formula & space group & case & theory & remark & result \\
\hline
(010) AlAuS2 surface & P2/c & 3.5 Å film & r²SCAN & - & ionization potential 5.53 eV \\
NbSe2ICl & P-1 & - & HSE06+D3(BJ) & - & theoretical widest gap near the Fermi level 1.796 eV; theoretical gap between filled and empty levels 1.796 eV \\
(010) Al2GaRu3 surface & Cmmm & 12.6 Å film & HSE & doubtful: it includes the strain energy of another functional's geometry & surface energy 2.55 J/m² \\
Ga2Al5N7 & C2/m & (100) surface, 9.1 Å film & HSE & doubtful: the cells may differ in a second way, such as a distortion that only some of them made, so their differences needn't come from the stated change & theoretical band gap 3.12 eV \\